| Compound | Method | Ti-I internuclear distance to the outgoing ligand in the undissociated reactant [Å] | Total Wiberg-Mayer bond index to the leaving ligand | Relaxed force constant of the breaking bond [N/m] | QTAIM charge of the leaving ligand in the reactant [e] | Electronic dissociation energy with fragments kept at their geometries in the reactant [kJ mol⁻¹] |
|---|---|---|---|---|---|---|
| gas-phase reaction TiI4 → TiI3 + I | PBE0-D3(BJ) | 2.528 | 1.17 | 177 | -0.43 | 286 |